DFT results

Ca3GdTe4 in Pmmm was studied in r2SCAN, where its calculated energy gap equals 0.0 eV.